{"compound": "the gas-phase ion-pair formation e⁻ + Ge(GeH3)Cl3 → Ge(GeH3)Cl2⁺ + Cl⁻ + e⁻", "method": "r2SCAN-D4//ωB97X-D3(BJ)", "remark": "not checked against measurements", "thermodynamic threshold energy at 0 K [eV]": 7.79}